First-principles data

atomic N adsorbed on Mo(110) precovered with 1.1 PhMe per nm², 1.75 nm² surface supercell by optB88-vdW//rev-vdW-DF2 (remark: the same calculation in rev-vdW-DF2 missed its lab check on clean surfaces) → formation energy (against NH3(g) and H2(g)) -1.05 eV